Q: What does PBE+D3(BJ) give for a neutral missing S atom (v_S) (next to 3 Nb) in ordered Ta₀.₅Nb₀.₅S₂ (P6₃/mmc, no. 194) (36-atom supercell, referenced to the pure elements)?
A: The E_f is 2.45 eV.

Q: What does RPBE give for a neutral missing Si atom (v_Si) (site 5 of 6) in Ge₄Si₃ (Cm, no. 8) (42-atom supercell, Ge-rich conditions) (remark: doubtful: it includes the strain energy of another functional's geometry)?
A: The E_f is 1.95 eV.

Q: What does SCAN give for a neutral S-on-Se antisite (site 4 of 5) in W4MoS5Se5 (Cm) (30-atom cell, from the pure elements) (remark: doubtful: it includes the strain energy of another functional's geometry)?
A: The E_f is -0.56 eV.

Task: estimate the MACE-MPA-0+D3(BJ) (machine-learned potential) result for a neutral missing Te atom (v_Te) (6-fold site) in Sb₂Te₃ (R3̄m, no. 166) (35-atom supercell, Te-rich conditions).
Answer: E_f 1.64 eV

Q: What does rev-vdW-DF2 give for a neutral missing Ge atom (v_Ge) (next to 3 Ge and 1 Sn) in ordered Sn₀.₅Ge₀.₅ (P3m1, no. 156) (32-atom supercell, Sn-rich conditions)?
A: The E_f is 0.62 eV.

Q: What does DFT (PBE) give for a neutral missing Ge atom (v_Ge) in Al₂CaCGe (P3m1, no. 156) (30-atom supercell, referenced to the pure elements)?
A: The E_f is 1.10 eV.

Q: What does DFT (PBEsol) give for a neutral missing Ge atom (v_Ge) (site 1 of 2) in ordered Ge₀.₃₇₅Si₀.₆₂₅ (Amm2, no. 38) (32-atom supercell, Ge-rich conditions) (remark: doubtful)?
A: The E_f is 3.19 eV.

Q: What does AM05 give for a neutral missing In atom (v_In) (next to 1 N) in AlIn₃NP₃ (Amm2, no. 38) (32-atom supercell, referenced to the pure elements) (remark: doubtful: it includes the strain energy of another functional's geometry)?
A: The E_f is 4.23 eV.

Task: estimate the SevenNet-l3i5 (machine-learned potential) result for a neutral Mo-on-Al antisite (next to 8 Al and 4 W) in WMoCuAl5 (P4/mmm) (32-atom cell, from the pure elements).
Answer: E_f 1.18 eV

Task: estimate the DFT (LDA) result for a neutral H interstitial defect (Hᵢ) in L12 FeNi₃ (Pm3̄m, no. 221) (32-atom supercell, Fe-rich conditions).
Answer: E_f -0.23 eV

Task: estimate the SevenNet-l3i5 (machine-learned potential) result for a neutral missing O atom (v_O) in alpha-cristobalite SiO₂ (24-atom supercell, Si-rich conditions).
Answer: E_f 1.06 eV

Q: What does DFT (PBE) give for a neutral missing Ge atom (v_Ge) (site 5 of 5) in ordered Si₀.₁₂₅Ge₀.₈₇₅ (Pmm2, no. 25) (32-atom supercell, Si-rich conditions)?
A: The E_f is 3.03 eV.

Q: What does DFT (r2SCAN) give for a neutral missing Se atom (v_Se) in a sheet of HfSe₂ (36-atom supercell, Hf-rich conditions) (remark: doubtful: it includes the strain energy of another functional's geometry)?
A: The E_f is 1.29 eV.

Q: What does DFT (LDA) give for neutral Al on the In site (Al_In) (site 1 of 2) in AlGa₃In₂As₆ (Pm, no. 6) (24-atom supercell, referenced to the pure elements) (remark: doubtful: it includes the strain energy of another functional's geometry)?
A: The E_f is -0.49 eV.

Q: What does MACE-MPA-0 (machine-learned potential) give for a neutral missing O atom (v_O) in rutile TiO₂ ((001) biaxial strain ε = -1%, 48-atom cell, O-rich limit)?
A: The E_f is 3.99 eV.

Q: What does DFT (PBEsol) give for neutral In on the Ga site (In_Ga) (next to 4 As) in Ga₂InNAs₂ (P3m1, no. 156) (24-atom supercell, referenced to the pure elements)?
A: The E_f is 0.71 eV.

Q: What does MACE-MPA-0 (machine-learned potential) give for a neutral missing Mg atom (v_Mg) in Sn₂MgO₄ (Imma, no. 74) (28-atom supercell, referenced to the pure elements)?
A: The E_f is 3.34 eV.

Task: estimate the DFT (LDA) result for a neutral As-on-Al antisite in wurtzite AlAs (P63mc) (36-atom cell, Al-rich).
Answer: E_f 3.16 eV

Task: estimate the DFT (LDA) result for a neutral missing Li atom (v_Li) (14-fold site) in LiH₂N (C2, no. 5) (32-atom supercell, referenced to the pure elements) (remark: doubtful: it includes the strain energy of another functional's geometry).
Answer: E_f 3.63 eV

Q: What does DFT (r2SCAN) give for a neutral missing O atom (v_O) (site 2 of 4) in ordered Sn₀.₅Si₀.₅O₂ (Pc, no. 7) (24-atom supercell, referenced to the pure elements)?
A: The E_f is 5.24 eV.

Task: estimate the PBE+D3(BJ) result for a neutral missing Ti atom (v_Ti) (site 1 of 2) in Ti₃LiS₆ (P3̄m1, no. 164) (30-atom supercell, referenced to the pure elements).
Answer: E_f 7.72 eV

Task: estimate the DFT (r2SCAN) result for a neutral Li interstitial defect (Liᵢ) in 4H-Ge (32-atom supercell, referenced to the pure elements) (remark: doubtful: it includes the strain energy of another functional's geometry).
Answer: E_f -0.12 eV

Q: What does SevenNet-l3i5 (machine-learned potential) give for a neutral Ge vacancy (site 10 of 10) in Ge5Si3 (P1) (32-atom cell, Si-rich)?
A: The E_f is 1.73 eV.

Q: What does DFT (PBE) give for a neutral missing Hf atom (v_Hf) (site 1 of 2) in ordered Hf₀.₈Zr₀.₂C (R3̄m, no. 166) (30-atom supercell, referenced to the pure elements)?
A: The E_f is 9.45 eV.

Q: What does PET-MAD-S 1.6 (machine-learned potential) give for a neutral missing Ti atom (v_Ti) in Ti₃Se₄ (P6₃/m, no. 176) (28-atom supercell, Se-rich conditions)?
A: The E_f is -0.85 eV.

Task: estimate the DFT (PBEsol) result for a neutral Cu interstitial defect (Cuᵢ) in alpha-GaN (36-atom supercell, Ga-rich conditions) (remark: doubtful: it includes the strain energy of another functional's geometry).
Answer: E_f 5.30 eV

Q: What does PBE+D3(BJ) give for a neutral W vacancy (site 1 of 2) in W3MoSe8 (P-6m2) (36-atom cell, from the pure elements)?
A: The E_f is 4.89 eV.

Q: What does PET-OMat-S (machine-learned potential) give for a neutral missing Ni atom (v_Ni) (6-fold site) in CaCu5-type Ni₅La (36-atom supercell, La-rich conditions)?
A: The E_f is 0.41 eV.

Q: What does DFT (PBEsol) give for a neutral Al vacancy in fluorite-type PtAl2 (Fm-3m) (24-atom cell, Pt-rich)?
A: The E_f is 1.31 eV.

Task: estimate the DFT (r2SCAN) result for a neutral missing S atom (v_S) (next to 2 Sn and 1 Zr) in a sheet of Sn₂ZrS₆ (27-atom supercell, referenced to the pure elements).
Answer: E_f 1.87 eV

Task: estimate the PBE+D3 result for a neutral missing Zn atom (v_Zn) (site 2 of 2) in ordered Cd₀.₃₇₅Hg₀.₁₂₅Zn₀.₅Se (R3m, no. 160) (32-atom supercell, referenced to the pure elements) (remark: doubtful: it includes the strain energy of another functional's geometry).
Answer: E_f 3.24 eV

Q: What does DFT (r2SCAN) give for a neutral Ge vacancy (next to 3 Ge and 1 Si) in SnSi3Ge4 (Pm) (32-atom cell, from the pure elements) (remark: doubtful: it includes the strain energy of another functional's geometry)?
A: The E_f is 1.44 eV.